Within LAK on r2SCAN geometries, an O atom (bonded to 2 In and 2 Ga; 3.12 Å from the defect) at an O vacancy (charge 0; the missing O was bonded to 2 Ga and 1 Zn; nearest metals Ga at 1.4 Å, Ga at 1.6 Å, Zn at 2.2 Å, Ga at 3.3 Å and In at 3.3 Å) in amorphous InGaZnO4 of low density (5.24 g/cm³) (remark: such values missed their lab check; a learned potential made the glass) is found to have a ¹⁷O quadrupole coupling C_Q (eQV_zz/h) of 3.52 MHz.